Computed values

[ωB97X-D3(BJ)] gaseous Ti(C5Me5)(OMe)⁻, doublet, anion of: methoxo(pentamethylcyclopentadienyl)titanium (remark: a ground state's spin is unsure; more diffuse functions might bind the anion more): stockholder (Hirshfeld) charge on Ti = 0.03 e, Hirshfeld charge on the pentamethylcyclopentadienyl ligand = -0.61 e, charge on the MeO ligand from Hirshfeld population analysis = -0.42 e, Hirshfeld spin population ρ_spin(Ti) = 1.11, Hirshfeld spin population on the pentamethylcyclopentadienyl ligand = -0.05, Hirshfeld spin population on the methoxo ligand = -0.07
[r2SCAN+rVV10//rev-vdW-DF2] orthorhombic Nb5B6 (No. 65) (remark: not checked against measurements): formation energy per atom = -0.86 eV per atom
[B2GP-PLYP-D3(BJ)//ωB97X-D3(BJ)] the gas-phase dissociative electron attachment e⁻ + MnMe(CO)4 → Mn(CO)4 + CH3⁻ (remark: not checked against measurements; a ground state's spin is unsure; spin-contaminated): thermochemical reaction threshold ΔE(0 K) = 2.59 eV
[r2SCAN+rVV10] bare C54-TiSi2(001) slab, MoO2Cl2 adsorbed on a full inhibitor layer of acetylacetone (enol) (bound by Hacac → C5H7O2* + H*; 2.6 per nm²), less one molecule per cell,, surface cell area 1.57 nm² (remark: not checked against measurements; the slab has a lower form): adsorption energy for molecular (undissociated) adsorption, negative if favourable = -4.23 eV
[r2SCAN+rVV10] non-crystalline Si4O5N2, reaction Si-N + H2O → Si-OH + H-N of one molecule with one Si-N bond, at one 1.84 Å bond picked for a low transition state and for a low product, with the attacked Si bonded to 3 O and 1 N, and the leaving N to 3 Si at angles of 110° and 142° to the bond (remark: a learned potential made the glass): calculated electronic gap of the cell at k = 0 before the gas molecule enters = 4.25 eV, calculated E_g (supercell, Γ, pre-reaction complex) = 4.41 eV, calculated Γ-point band gap of the cell at the transition state = 4.34 eV, calculated cell bandgap at the Γ point after the reaction = 4.57 eV
[spin-polarized r2SCAN+rVV10 on geometries relaxed without spin] shorted FeCAP made of (001)-oriented Pca21 Hf0.5Zr0.5O2 and (111)-oriented, titanium-terminated TiN electrodes, 6 cation layers, ordered alloy, rock-salt TiN strained to match the film, abrupt interfaces, single domain, polarization referenced to cubic fluorite (remark: the same calculation in HSE06 missed its lab check; the film is so thin that its interfaces distort its middle; the film became distorted at an interface): n-type SBH (polarization away from the interface) = 0.76 eV, n-type Schottky barrier with polarisation pointing towards the interface = 0.45 eV, hole Schottky barrier height with polarization pointing away from the interface = 3.76 eV, φ_Bp at the interface where P points from the film into the electrode = 4.07 eV
[r2SCAN+rVV10] F2 adsorbed on bare CoSi2(111), ending in a Si-Co-Si trilayer, coverage 0.91 per nm², reacted: split into 2 × F (on Si), 1 F-F bond opened: shortest interfacial F-Si bond, adsorbate F to substrate Si = 1.60 Å
[RPBE//rev-vdW-DF2] SiI* + * → I* + Si* on Si-terminated tetragonal MoSi2(112), with * a surface site (remark: the surface itself rearranges): activation energy from the adsorbed reactant = 0.11 eV
[LAK + Boltzmann transport with a constant mean free path] Cr3Si-type HgZr3, r2SCAN-relaxed structure (remark: the same calculation in r2SCAN missed its lab check): apparent carrier concentration from the magnitude of the mean Hall coefficient at 295 K = 2.23 ×10²² cm⁻³, Hall mobility at 295 K normalized to a 1 nm mean free path = 1.66 cm²/Vs
[r2SCAN + Boltzmann transport with a constant mean free path] AgTe3 (Im-3m), r2SCAN structure (remark: this method missed its lab check; without dispersion, so weakly bound layers or chains may lie too far apart; the lattice has imaginary phonons at 295 K in one or more functionals): apparent carrier concentration from the magnitude of the mean Hall coefficient at 295 K = 4.72 ×10²² cm⁻³, Hall mobility at 295 K normalized to a 1 nm mean free path = 1.10 cm²/Vs
[PBEsol (partly with r2SCAN force constants) + T-matrix and Boltzmann transport] beta-Si3N4 (P63/m), interstitial H, charge +1, no free-carrier scattering, 1e20 defects/cm³ (remark: the same calculation in r2SCAN missed its lab check on dopants that give free carriers; the defect's scattering is probably a little low; this method makes the pure crystal's conductivity far too high): mean phonon relaxation rate due to defect scattering at 2 THz = 0.10 ns⁻¹, mean phonon relaxation rate due to defect scattering at 3 THz = 0.62 ns⁻¹, mean phonon relaxation rate due to defect scattering at 4 THz = 1.8 ns⁻¹, mean phonon relaxation rate due to defect scattering at 6 THz = 8.5 ns⁻¹, mean phonon relaxation rate due to defect scattering at 8 THz = 20 ns⁻¹, mean phonon relaxation rate due to defect scattering at 12 THz = 50 ns⁻¹
[r2SCAN+rVV10] bilayer of MoSSe (Se-Mo-S from the bottom) on MoSe2 with its upper layer shifted 5/6 of the cell's long diagonal from AbA AcA stacking, sites lettered from the bottom, anions in capitals, strained to a common lattice, AbA BaB is at 1/3 (remark: not checked against measurements): total energy referenced to the AbA BaB-stacked structure = 49.46 meV per unit cell, spacing of the atomic planes bounding the van der Waals gap = 3.639 Å, Δφ (electrostatic potential in vacuum, above minus below) = -726.0 mV